According to HSE06, monoclinic Y2SnSe4 in C2/m, monoclinic has a d_avg (Se site to first-shell neighbours) of 2.929 Å.

According to HSE06, WZ GaAs has a calculated band gap Eg of 1.28 eV. Measurements on GaAs (phase not stated) find a band gap of 1.43 eV (low-temperature grown).

According to HSE06, antiperovskite Ca3SnO has a frequency of the lowest Γ-point optical mode (negative values denote imaginary frequencies) of 121.8 cm-1.

At the HSE06 level, tetragonal FePtCu2 in P4mm, tetragonal shows an E_form of -0.17 eV per atom.

According to GFN1-xTB (tight binding), tetragonal GaAl4As4Sb in I-4m2, tetragonal has a frequency of the lowest Γ-point optical mode (negative values denote imaginary frequencies) of -29.75 cm-1.

At the MS1 level, Ti3VC2Sn2 in P3m1 (remark: doubtful: it includes the strain energy of another functional's geometry) shows an E_form of -0.67 eV per atom.

According to MS0, orthorhombic BaCaHf2O6 in Imm2, orthorhombic (keeping the SrCaHf2O6 lattice) has a calculated band gap Eg of 4.65 eV.

According to HSE06, orthorhombic CN in Pnnm, orthorhombic has a calculated band gap Eg of 5.36 eV.